Calculated properties

1. tetragonal Ta2SiH (I4/mcm): r2SCAN meta-GGA real part of the relative permittivity at 633 nm 6.5, Im(ε) at 633 nm 21
2. SrPt2AlSi (P4/nmm): r2SCAN meta-GGA real part of the relative permittivity at 633 nm -9.7, Im(ε) at 633 nm 8.8
3. Ni4Rh4Ga (I4/mmm): r2SCAN meta-GGA real part of the relative permittivity at 633 nm -18, Im(ε) at 633 nm 23
4. orthorhombic LaPd10Pt2 (Fmmm): r2SCAN meta-GGA real part of the relative permittivity at 633 nm -6.8, Im(ε) at 633 nm 19
5. Y3In4 (R-3): r2SCAN meta-GGA real part of the relative permittivity at 633 nm -3.6, Im(ε) at 633 nm 21
6. tetragonal Ti2CoB2 (P4/mbm): r2SCAN meta-GGA real part of the relative permittivity at 633 nm 11, Im(ε) at 633 nm 21
7. monoclinic Pd6Cu2Sn (C2/m): r2SCAN meta-GGA real part of the relative permittivity at 633 nm -12, Im(ε) at 633 nm 20
8. orthorhombic SrPt5Sb2 (Immm): r2SCAN meta-GGA real part of the relative permittivity at 633 nm -4.3, Im(ε) at 633 nm 17
9. tetragonal MnNiPd2 (P4/mmm): r2SCAN meta-GGA real part of the relative permittivity at 633 nm 1.8, Im(ε) at 633 nm 21
10. tetragonal DyRh2Si2 (I4/mmm): r2SCAN meta-GGA real part of the relative permittivity at 633 nm -2.5, Im(ε) at 633 nm 17
11. tetragonal BaAgInSn2 (I4mm): r2SCAN meta-GGA real part of the relative permittivity at 633 nm -1.4, Im(ε) at 633 nm 16
12. tetragonal Ag4AuGa4 (I4/mmm): r2SCAN meta-GGA real part of the relative permittivity at 633 nm -26, Im(ε) at 633 nm 23
13. hexagonal BaAlSn (P-6m2): r2SCAN meta-GGA real part of the relative permittivity at 633 nm 9.7, Im(ε) at 633 nm 16
14. hexagonal Hf3NiPdAuAl3 (P-6): r2SCAN meta-GGA real part of the relative permittivity at 633 nm 1.8, Im(ε) at 633 nm 23
15. tetragonal CrFePt2 (I-4m2): r2SCAN meta-GGA real part of the relative permittivity at 633 nm -2.0, Im(ε) at 633 nm 31
16. orthorhombic NbSnBi (Fddd): r2SCAN meta-GGA real part of the relative permittivity at 633 nm 9.0, Im(ε) at 633 nm 27
17. La3Ir2Ge3 (Cmcm): r2SCAN meta-GGA real part of the relative permittivity at 633 nm 4.5, Im(ε) at 633 nm 15
18. rhombohedral Mg4CuZn2 (R-3m): r2SCAN meta-GGA real part of the relative permittivity at 633 nm -18, Im(ε) at 633 nm 30
19. FeSi-type rhodium germanide: r2SCAN meta-GGA real part of the relative permittivity at 633 nm 19, Im(ε) at 633 nm 15
20. tetragonal Ni9Cu2Zn (P4/mmm): r2SCAN meta-GGA real part of the relative permittivity at 633 nm -11, Im(ε) at 633 nm 17
21. BaPdSnBi (Cmcm): r2SCAN+rVV10 real part of the relative permittivity at 633 nm -4.5, Im(ε) at 633 nm 17
22. hexagonal Sc6ZnBi2 (P-62m): r2SCAN meta-GGA real part of the relative permittivity at 633 nm 2.5, Im(ε) at 633 nm 14
23. hexagonal Mg4Zn3 (P63/m): r2SCAN meta-GGA real part of the relative permittivity at 633 nm -37, Im(ε) at 633 nm 27
24. tetragonal TiTaN2 (P4/mmm): r2SCAN meta-GGA real part of the relative permittivity at 633 nm -20, Im(ε) at 633 nm 4.0
25. cubic Mg4Pt7Ge6 (Im-3m): r2SCAN meta-GGA real part of the relative permittivity at 633 nm 3.1, Im(ε) at 633 nm 25
26. Sr7Pt3 (Pnma): r2SCAN meta-GGA real part of the relative permittivity at 633 nm -5.7, Im(ε) at 633 nm 11
27. tetragonal Ta5W4Ir (P4/mmm): r2SCAN meta-GGA real part of the relative permittivity at 633 nm -5.1, Im(ε) at 633 nm 21
28. tetragonal V2MoRh3 (P4/mmm): r2SCAN meta-GGA real part of the relative permittivity at 633 nm 0.61, Im(ε) at 633 nm 45
29. hexagonal Sc4InC2As (P-6m2): r2SCAN meta-GGA real part of the relative permittivity at 633 nm 0.92, Im(ε) at 633 nm 14
30. LaCu2Si (R-3m): r2SCAN meta-GGA real part of the relative permittivity at 633 nm -0.48, Im(ε) at 633 nm 16
31. SrMg9Au2 (I41/amd): r2SCAN meta-GGA real part of the relative permittivity at 633 nm -18, Im(ε) at 633 nm 15
32. cubic TaFe2Ru (F-43m): r2SCAN meta-GGA real part of the relative permittivity at 633 nm 2.5, Im(ε) at 633 nm 26